Ti diffusion along the Σ3 (111)[1-10] symmetric tilt grain boundary in fcc Cu by RPBE (remark: the same calculation in r2SCAN missed its lab check) => ΔE for moving the solute from its most stable bulk Cu site to the segregation site (negative = downhill) 0.01 eV
Si diffusion along the coincidence interface of Cu(111) with Ru(0001), matched at 13:12 surface cells, rotated by 16.1°, Ru strained by -2.7% and -2.7% by GGA-PBEsol (remark: the same calculation in r2SCAN missed its lab check; an idealized interface) => ΔE for moving the solute from its most stable bulk Cu site to the segregation site (negative = downhill) -0.49 eV